Calculated properties

Task: estimate the GLLB-SC result for SiGe<sub>3</sub>O<sub>8</sub> (C2) (+2% strain applied along the [010] axis).
Answer: orientationally averaged effective hole mass (harmonic average) 3.392 m0

Q: What does GFN1-xTB (tight binding) give for W<sub>2</sub>Mo<sub>2</sub>S<sub>7</sub>Te (P3m1)?
A: The orientationally averaged effective hole mass (harmonic average) is 0.732 m0, the G<sub>Hill</sub> is 36.70 GPa, the E<sub>Hill</sub> is 92.55 GPa, the elastic stiffness c11 is 189.9 GPa and the elastic stiffness c12 is 29.86 GPa.

Task: estimate the PBEsol result for rock-salt cesium fluoride (Fm-3m) (external pressure of 2 GPa).
Answer: orientationally averaged effective hole mass (harmonic average) 1.613 m0

Task: estimate the PBEsol result for Zn<sub>3</sub>O<sub>2</sub>S (Imm2) (external pressure of 12 GPa) (remark: doubtful).
Answer: orientationally averaged effective hole mass (harmonic average) 0.338 m0

Task: estimate the LDA result for NbS<sub>2</sub>Cl<sub>2</sub> (C2/m) (-2.4% strain applied along the [100] axis) (remark: doubtful).
Answer: orientationally averaged effective hole mass (harmonic average) 1.884 m0

Task: estimate the PBEsol result for Ba<sub>8</sub>Sb<sub>4</sub>OH<sub>2</sub> (I4/mmm) ((001) plane strained biaxially by +2.4%).
Answer: orientationally averaged effective hole mass (harmonic average) 0.297 m0, strain energy E<sub>s</sub> 9.060 meV atom⁻¹ and ⟨σ<sub>∥</sub>⟩ (tension positive) 1.739 GPa

Q: What does PBEsol give for Sr<sub>2</sub>ScNbO<sub>6</sub> (Amm2) (+3% (010) biaxial strain, out-of-plane dimension fixed) (remark: doubtful)?
A: The orientationally averaged effective hole mass (harmonic average) is 1.528 m0 and the strain energy E<sub>s</sub> is 20.93 meV atom⁻¹.

Q: What does r2SCAN give for MgCd<sub>3</sub>ZnTe<sub>5</sub> (Cm) (+2% (001) biaxial strain, out-of-plane dimension fixed)?
A: The orientationally averaged effective hole mass (harmonic average) is 0.268 m0, the strain energy E<sub>s</sub> is 6.829 meV atom⁻¹ and the ⟨σ<sub>∥</sub>⟩ (tension positive) is 1.697 GPa.